Simulation summary

HfPdCuGa (space group F$\bar{4}$3m)
functional: PET-OMAD-S (machine-learned potential)
bulk modulus: 146 GPa

Cu2ZnGeTe4 (space group I-4), Mn substituting for Zn, 1 in 4
functional: r2SCAN+rVV10
substitution energy: 0.0 eV